Calculated properties

Rh3ZrGe2 in #194, neutral O interstitial, 36-atom simulation cell by mBEEF => DOS within ~0.4 eV of EF 0.323 states/eV per atom
Sn2Pd2Ba (100) in #129, film thickness 9.5 Å by mTASK => work function φ 3.15 eV
MgCu6Zn6 in P6/mmm, neutral Mg-on-Zn antisite (15-fold site), 39-atom cell, from the pure elements by hybrid DFT (HSE06) (remark: doubtful: it includes the strain energy of another functional's geometry) => formation energy -0.07 eV
Ga2SeS in R3m, sheet, 1 layer by r²SCAN+D3(BJ) (remark: doubtful) => electron affinity χ 3.48 eV